First-principles data

Task: estimate the hybrid DFT (HSE06) result for C on Si's site with added H near the SiO2/4H-SiC(11-20) interface (4H-SiC side, 6.8 Å from interface no. 1) (remark: one site in one model).
Answer: total spin moment in charge state +1 0.00 Bohr magnetons

Task: estimate the HSE06+D3(BJ) result for an interstitial O defect in the near-interface region of an amorphous HfO2/monolayer MoS2 stack (5.5 Å from interface 1 in a-HfO2, coordinated by 1 Hf and 1 O in the +1 charge state and by 3 Hf in the -2 charge state) (remark: one site in one model; the defect moves or rebonds away from this site; its depth differs with its charge).
Answer: total spin moment in charge state -2 0.00 Bohr magnetons, d(O–Hf), shortest bond of the O atom, q = -2 1.973 Å and intrinsic atomic orbital charge, O atom, q = -2 -0.75 e

Q: What does hybrid DFT (HSE06) give for arsenic vacancy (V_As) in the vicinity of the HfO2/GaAs(110) interface (7.1 Å into the GaAs from interface 1, the upper (110) face of GaAs against HfO2, site bonded to 4 Ga) (remark: one site in one model)?
A: The total spin moment in charge state -1 is 0.00 Bohr magnetons and the closest Ga–Ga distance across the vacancy at charge -1 is 2.76 Å.

Task: estimate the hybrid DFT (HSE06) result for O-vacancy defect near the interface of an amorphous La2O3 film on amorphous HfO2 (at a depth of 5.2 Å in amorphous HfO2 from interface 2, 3-fold coordinated by Hf) (remark: one site in one model).
Answer: total spin moment in charge state +1 1 Bohr magnetons, closest Hf–Hf distance across the vacancy at charge +1 3.37 Å and peak single-atom spin from Hirshfeld population analysis, on Hf, in the +1 charge state 0.33 Bohr magnetons

Task: estimate the hybrid DFT (HSE06) result for P vacancy (V_P) near the heterojunction of pseudomorphic In0.5Ga0.5As with InP(001) (8.2 Å from interface 1 on the InP side, site with 4 In neighbors) (remark: one site in one model).
Answer: total spin moment in charge state +1 0.00 Bohr magnetons and closest In–In distance across the vacancy at charge +1 3.30 Å

Task: estimate the hybrid DFT (HSE06) result for V_Ge near the interface of SiO2 on a strain-relaxed Si0.25Ge0.75(001) substrate (9.0 Å into Si0.25Ge0.75 from interface 2, local environment 3 Ge + 1 Si) (remark: one site in one model).
Answer: total spin moment in charge state -3 1 Bohr magnetons, closest Ge–Ge distance across the vacancy at charge -3 3.09 Å and peak single-atom spin from Hirshfeld population analysis, on Si, in the -3 charge state 0.28 Bohr magnetons

Q: What does hybrid DFT (HSE06) give for an O vacancy with added 2 F near the interface of monoclinic HfO2(001) on amorphous SiO2 (0.6 Å into the amorphous SiO2 from interface 1) (remark: one site in one model)?
A: The total spin moment in charge state -1 is 1 Bohr magnetons and the peak single-atom spin from Hirshfeld population analysis, on Hf, in the -1 charge state is 0.42 Bohr magnetons.

Task: estimate the hybrid DFT (HSE06) result for Pt-site Mn in free-standing 1T-PtSe2 single layer (remark: may be a broken-symmetry spin state; such sites, shapes and spins missed their lab check).
Answer: total spin moment, charge state +1 2 Bohr magnetons

Task: estimate the hybrid DFT (HSE06) result for an N dangling bond (backed by two Si and one Ga) with O in place of the N near the interface of Si3N4 on the polar faces of GaN (1.4 Å into the amorphous Si3N4 from interface 1, the Ga face, (0001), of GaN against Si3N4) (remark: one site in one model; the defect moves or rebonds away from this site).
Answer: total spin moment in charge state +1 1 Bohr magnetons, d(O–Si), shortest bond of the O atom, q = +1 1.610 Å, intrinsic atomic orbital charge, O atom, q = +1 -0.87 e and peak single-atom spin from Hirshfeld population analysis, on N, in the +1 charge state 0.66 Bohr magnetons

Q: What does hybrid DFT (HSE06) give for carbon substituting for oxygen together with added hydrogen near the amorphous HfO2/amorphous In3GaZn2O8 interface (at a depth of 2.5 Å in amorphous In3GaZn2O8 from interface 1) (remark: one site in one model; the passivant doesn't stay bonded at the defect; its depth differs with its charge)?
A: The total spin moment in charge state +7 is 0.00 Bohr magnetons.

Task: estimate the hybrid DFT (HSE06) result for B on Si's site with added H near the interface of HfO2/SiO2 on Si0.75Ge0.25(001) strained to Si (7.3 Å into the Si0.75Ge0.25 from interface 1, the upper (001) face of Si0.75Ge0.25 against SiO2) (remark: one site in one model).
Answer: total spin moment in charge state -1 1 Bohr magnetons and peak single-atom spin from Hirshfeld population analysis, on Si, in the -1 charge state 0.33 Bohr magnetons

Q: What does hybrid DFT (HSE06) give for a V_N–F complex near the Si3N4/polar Al0.25Ga0.75N interface (cation-polar (0001) Al0.25Ga0.75N/Si3N4 interface #1, site 1.4 Å into Al0.25Ga0.75N) (remark: one site in one model)?
A: The total spin moment in charge state +2 is 0.00 Bohr magnetons, the d(F–Ga), shortest bond of the F atom, q = +2 is 2.137 Å and the intrinsic atomic orbital charge, F atom, q = +2 is -0.44 e.

Q: What does hybrid DFT (HSE06) give for carbon substituting for oxygen together with added hydrogen near the amorphous SiO2/amorphous InGaZnO4 interface (at a depth of 2.5 Å in amorphous InGaZnO4 from interface 2) (remark: one site in one model; its depth differs with its charge)?
A: The total spin moment in charge state +1 is 0.00 Bohr magnetons.

Task: estimate the hybrid DFT (HSE06) result for the oxygen vacancy near the interface between Al2O3 and In-terminated InAs(001) (1.8 Å into the amorphous Al2O3 from interface 2, the lower cation-terminated (001) face of InAs against Al2O3, at a site bonded to 3 Al) (remark: one site in one model).
Answer: total spin moment in charge state 0 0.00 Bohr magnetons and closest Al–Al distance across the vacancy at charge 0 2.52 Å

Q: What does hybrid DFT (HSE06) give for an S-for-N substitution at an N dangling-bond site back-bonded to two Si, near the Si3N4/Si(001) interface (at a depth of 4.1 Å in amorphous Si3N4 from interface 2) (remark: one site in one model)?
A: The total spin moment in charge state 0 is 0.00 Bohr magnetons, the d(S–Si), shortest bond of the S atom, q = 0 is 2.010 Å and the intrinsic atomic orbital charge, S atom, q = 0 is -0.35 e.

Task: estimate the hybrid DFT (HSE06) result for a Si vacancy defect near the (001) Si/Al2O3 interface (3.0 Å into the Si from interface 2, the lower (001) face of Si against Al2O3, at a site bonded to 4 Si) (remark: one site in one model).
Answer: total spin moment in charge state -3 1 Bohr magnetons, closest Si–Si distance across the vacancy at charge -3 3.15 Å and peak single-atom spin from Hirshfeld population analysis, on Si, in the -3 charge state 0.44 Bohr magnetons

Q: What does hybrid DFT (HSE06) give for W-on-Ga substitutional defect near the amorphous Al2O3/amorphous InGaZnO4 heterointerface (at a depth of 0.6 Å in amorphous InGaZnO4 from interface 2, 5-fold coordinated by O) (remark: one site in one model)?
A: The total spin moment in charge state 0 is 1 Bohr magnetons, the d(W–O), shortest bond of the W atom, q = 0 is 1.778 Å, the intrinsic atomic orbital charge, W atom, q = 0 is 1.50 e and the peak single-atom spin from Hirshfeld population analysis, on W, in the 0 charge state is 0.78 Bohr magnetons.

Q: What does hybrid DFT (HSE06) give for interstitial O near the interface of SiO2 on Si(001) (0.4 Å into the Si from interface 1, bonded to 2 Si at charge +2, bonded to 2 Si at charge -2) (remark: one site in one model; the defect moves or rebonds away from this site; its depth differs with its charge)?
A: The total spin moment in charge state +1 is 1 Bohr magnetons, the d(O–Si), shortest bond of the O atom, q = +1 is 1.586 Å, the intrinsic atomic orbital charge, O atom, q = +1 is -0.88 e and the peak single-atom spin from Hirshfeld population analysis, on Si, in the +1 charge state is 0.58 Bohr magnetons.

Task: estimate the hybrid DFT (HSE06) result for W on Ga's site with added H near the interface of amorphous Al2O3 on β-Ga2O3(-201) (0.3 Å into β-Ga2O3 from interface 1) (remark: one site in one model; the passivant doesn't stay bonded at the defect).
Answer: total spin moment in charge state +4 0.00 Bohr magnetons

Q: What does hybrid DFT (HSE06) give for Ga on Al's site near the interface of Al2O3 on cation-terminated In0.5Ga0.5As(001) (6.0 Å into the amorphous Al2O3 from interface 2, the lower cation-terminated (001) face of In0.5Ga0.5As against Al2O3, at a site bonded to 5 O) (remark: one site in one model)?
A: The total spin moment in charge state 0 is 0.00 Bohr magnetons, the d(Ga–O), shortest bond of the Ga atom, q = 0 is 1.817 Å and the intrinsic atomic orbital charge, Ga atom, q = 0 is 1.17 e.

Task: estimate the hybrid DFT (HSE06) result for Zn-on-Hf substitutional defect near the amorphous HfO2/amorphous InGaZn4O7 heterointerface (at a depth of 1.7 Å in amorphous HfO2 from interface 1, 7-fold coordinated by O) (remark: one site in one model).
Answer: total spin moment in charge state -2 0.00 Bohr magnetons, d(Zn–O), shortest bond of the Zn atom, q = -2 1.955 Å and intrinsic atomic orbital charge, Zn atom, q = -2 1.50 e

Task: estimate the hybrid DFT (HSE06) result for oxygen vacancy (V_O) in the vicinity of the SiO2/GaN(1-100) interface (at a depth of 4.5 Å in amorphous SiO2 from interface 1, 2-fold coordinated by Si) (remark: one site in one model).
Answer: total spin moment in charge state +1 1 Bohr magnetons, closest Si–Si distance across the vacancy at charge +1 2.90 Å and peak single-atom spin from Hirshfeld population analysis, on Si, in the +1 charge state 0.32 Bohr magnetons

Q: What does hybrid DFT (HSE06) give for the Si-site vacancy in the interface region of Al2O3 on a 4H-SiC(0001) substrate (in 4H-SiC, 3.3 Å from interface 1 on the Si face (0001) facing Al2O3, bonded to 4 C) (remark: one site in one model)?
A: The total spin moment in charge state -3 is 1 Bohr magnetons, the closest C–C distance across the vacancy at charge -3 is 3.28 Å and the peak single-atom spin from Hirshfeld population analysis, on C, in the -3 charge state is 0.55 Bohr magnetons.

Task: estimate the hybrid DFT (HSE06) result for a Ge vacancy near the interface of pseudomorphic Si on Si0.75Ge0.25(001) (7.5 Å into Si0.75Ge0.25 from interface 1, local environment 2 Ge + 2 Si) (remark: one site in one model).
Answer: total spin moment in charge state -2 0.00 Bohr magnetons and closest Si–Si distance across the vacancy at charge -2 2.62 Å